Computed values

| Compound | Symmetry | System | Method | Remark | Result |
|---|---|---|---|---|---|
| amorphous Ga-Zn mixed oxide with a molar Ga-to-Zn ratio of 5:1 | - | O atom (bonded to 2 Ga and 1 Zn; 3.58 Å from the defect) at an O vacancy (charge 0; the missing O was bonded to 3 Ga; nearest metals Ga at 1.5 Å, Ga at 1.7 Å, Ga at 2.4 Å, Ga at 3.1 Å and Ga at 3.4 Å) | HSE06 on r²SCAN geometries | such values missed their lab check; a learned potential made the glass | ¹⁷O quadrupole coupling constant (C_Q) 5.40 MHz |
| a-InGaZnO (In:Ga:Zn = 2:3:1) | - | O atom (neighbours Ga at 1.86 Å (which has 4 O), Ga at 1.91 Å (4 O), In at 2.11 Å (5 O); 3.36 Å from the defect) at an O vacancy holding one H (charge +1; as H on metal; the missing O was bonded to 1 In and 2 Ga; nearest metals Ga at 1.8 Å, In at 1.9 Å, Ga at 2.8 Å, Ga at 3.3 Å and Ga at 3.4 Å) | r2SCAN | such values missed their lab check; a learned potential made the glass | ¹⁷O quadrupole coupling constant (C_Q) 5.33 MHz; asymmetry η$_Q$ of the quadrupole coupling tensor 0.24 |
| clean Si-Co-Si trilayer-terminated CoSi$_2$(111) | - | C atom (in CH3In; bonded to 3 H and In) of reacted InMe3 (split into CH3In (on Co and Si), CH3 (on Co and Si) and CH3 (on Si)), areal coverage of 0.91 per square nanometer | RPBE ΔSCF on r²SCAN+rVV10 geometries | its lab check passed, but had no case like this; other products may be lower | E$_B$(C 1s) (E$_F$ = 0, calibrated to one experimental line) 283.68 eV |
| α-In$_2$Se$_3$-type monolayer of AlInSSe$_2$ with Se-Al-S-In-Se stacking from the bottom | - | relative to polar (tetrahedral site at bottom), AbCaB stacking with both metal sites octahedral and the middle anion centred, own lattice | LDA | not checked against measurements | ΔE relative to the polar phase 233.90 meV per 5-atom cell |
| HfCp(NMe2)3 adsorbed on bare GaN(10-10) | - | molecular adsorption, coverage 0.55 nm⁻² | r²SCAN+rVV10 | not checked against measurements; partly dissociated, with a bond stretched by over 18%; at best metastable, as a reacted form is lower in r2SCAN+rVV10 | adsorbate binding energy E$_b$ (more negative = stronger binding) -3.65 eV |
| wurtzite AlN | P63mc | B on Al's site next to interstitial N, charge +1, spin 1, about Cs symmetry, nucleus: N with 1 B at 1.61 Å and 3 Al at 1.90 to 1.96 Å, 2.45 Å from the atom with the most spin, mean of 2 alike | r²SCAN on HSE06 geometries | the ground state is unsure | ¹⁴N nuclear quadrupole coupling constant 1.42 MHz; ∫(ρ↑ − ρ↓) dV over the atom's Voronoi cell 0.045 electrons |
| zinc oxide ZnO | - | lithium at the zinc position neighboring lithium at an interstitial site, lowest formation energy configuration for each q | HSE06 | not checked against measurements | relaxation volume ΔV$_{rel}$ of the 0 charge state 2.2 Å^3; slope of the defect formation energy versus biaxial strain in the (001) plane (tensile positive) for charge state 0 -16 meV/%; rate of change of the formation energy with uniaxial-stress tensile strain along [100], q = 0, lowest value over orientations -11 meV/%; highest slope of formation energy vs. tensile strain among defect orientations, uniaxial stress along [100], charge 0 8 meV/% |
| monoclinic ZrO2 | P21/c | W on Zr's site, charge -1, spin 3/2, about C1 symmetry, nucleus: O with 2 Zr at 2.03 to 2.08 Å and 1 W at 2.06 Å, 2.06 Å from the atom with the most spin | PBEsol on HSE06 geometries | - | isotropic ¹⁷O HFCC -0.18 MHz; uniaxial hyperfine constant b of the oxygen-17 nucleus (A∥ = a + 2b) 1.71 MHz; ¹⁷O quadrupolar coupling constant C$_Q$ -1.55 MHz; ∫(ρ↑ − ρ↓) dV over the atom's Voronoi cell 0.093 electrons |
| reaction Ir(C2H4)2(Cp)* + O* → Ir(C2H4)2* + cyclo[CH(O)CHCHCHCH]* on Ir(100) | - | - | harmonic transition-state theory on rev-vdW-DF2 | this method missed its lab check on barriers; a bond is so stretched that an adsorbate may be little more than its pieces; the path may rise further; only an estimate, as no saddle converged | log10 of the site-normalized backward rate constant in s⁻¹ at unit coverages, 300 °C -18.4 |
| 4H-SiC | P63mc | Mg on Si's site next to Ti on Si's site, 4H polytype, charge -2, C1 symmetry, local vibrational mode: the 5th highest of 5, mostly of atoms other than the defect's Mg, in a phonon gap | r2SCAN | - | mode KE fraction on one C (2.08 Å from defect Mg) 0.60; fraction of the mode's kinetic energy localized on the defect's Mg atom 0.07; fraction of the mode's kinetic energy on a nearby Ti atom 0.05; mode KE fraction on one C (2.09 Å from defect Mg) 0.02 |
| O interstitial near the amorphous Al$_2$O$_3$/amorphous In$_3$GaZn$_2$O$_8$ interface | - | 1.5 Å from interface 2 in a-Al$_2$O$_3$, bonded to 2 O for q = +2 and to 2 Al + 1 Ga for q = -2 | HSE06 | one site in one model; the defect moves or rebonds away from this site; its depth differs with its charge; this method missed its lab check; includes rebonding | total mass-weighted displacement, 0/-2 17.6 amu^½ Å |
| clean (110) surface of molybdenum | - | band of the bend of CH bonded to two C and N (mixed with the rock of CH3 bonded to C; C-C stretch of CH3 bonded to C; the lower in wavenumber of 2 such; 2 modes per cell) at the reacting site after the step SiH3(NiPr2) → SiH3* + NiPr2*, simulation cell of 1.1 nm² | rev-vdW-DF2 | such values missed their lab check in r2SCAN+rVV10; the product may have lower forms | intensity-weighted mean harmonic frequency 1177 cm⁻¹ |
| amorphous In-Ga-Zn oxide (In:Ga:Zn = 3:1:1) | - | O atom (bonded to 3 In and 1 Zn; 2.59 Å from the defect) at an O vacancy holding two H (charge 0; as two H on metals; the missing O was bonded to 4 In; nearest metals In at 2.1 Å, In at 2.2 Å, In at 2.4 Å, In at 2.6 Å and In at 3.8 Å) | HSE06 on r²SCAN geometries | such values missed their lab check; a learned potential made the glass; the structure isn't a minimum in HSE06 | ¹⁷O quadrupole coupling constant (C_Q) 2.49 MHz |
| niobium silicide NbSi$_2$ | P6$_2$22 | O bound to the Nb vacancy, O adjacent to 3 Si | r2SCAN | - | d$_{min}$(O-Si) 1.76 Å; O–vacancy distance (vacancy on the nearest ideal Nb site) 1.37 Å |
| RhSi | P213 | free-standing 1.69 nm diameter [100] nanowire, 82 atoms per repeat, as Rh41Si41 | PBEsol on rescaled r²SCAN geometries | partly reconstructed from the ideal cut | DOS at E$_F$ 0.345 states/(eV atom) |
| nickel silicide NiSi$_2$ | Fm$\bar{3}$m | iridium diffusing by the vacancy mechanism, substituting for Ni, as a complex with a vacant Ni site | optB86b-vdW on r²SCAN geometries | not checked against measurements | vacancy–solute binding energy, positive for attraction 0.00 eV |